Calculated properties

BiSbTeSe2 in R3m
functional: LDA
enthalpy of formation: -0.3 eV/atom